DFT results

r2SCAN predicts that Hf on the Ta site (Hf<sub>Ta</sub>) in TiNb<sub>2</sub>TaC<sub>4</sub> [P2/m] (1 in 4) has a DOS within ~0.4 eV of E<sub>F</sub> of 0.318 states/eV per atom.

PBEsol gives TaRu<sub>3</sub> [Pm-3m] an E<sub>form</sub> of -0.17 eV atom⁻¹.